rock salt BrLi by r2SCAN → Tm 732.4 K; vs lab value: melting point 820.15 K